Simulation summary

According to r2SCAN+U+rVV10, Ag2 Br6 Ca1 Mn1 (R-3, #148) has an ab-plane effective electron mass of 0.30 m_0 and a conduction-band effective mass along c of 0.38 m_0.
According to r2SCAN, Na3 Np1 S8 Y3 (R-3m, #166) has an ab-plane effective electron mass of 2.9 m_0.
At the r2SCAN level, Co1 Pa2 S6 (P21/c, #14) shows an electron effective mass along a direction 14° from [001] of 1.7 m_0, a m_e* (14° from a*) of 2.9 m_0 and an electron effective mass m_e* along the b direction of 9.4 m_0.
At the r2SCAN+rVV10 level, BaAg2ZrBr8 (P-1) shows an effective mass of electrons at an angle of 21° to the crystallographic a axis of 1.5 m_0, an electron mass 20° off the [1−11] direction of 2.5 m_0 and an effective mass of electrons at an angle of 12° to the crystallographic b axis of 3.6 m_0.